When the reaction Se-Se + CH3OH → Se-OCH3 + H-Se of one molecule with one Se-Se bond in GeSe₂ with an amorphous structure (at one 2.38 Å bond picked for a low transition state, with the attacked Se bonded to 1 Ge and 1 Se, and the leaving Se to 1 Ge and 1 Se at an angle of 96° to the bond) is calculated with r2SCAN+rVV10 (remark: a learned potential made the glass; counted from a lower form of the glass), the zero-point shift in the energy of the molecular precursor state at the bond (free gas and empty glass as reference) is 0.04 eV and the ZPE-corrected minus uncorrected reaction energy (both measured from the free gas and the empty glass) is -0.06 eV.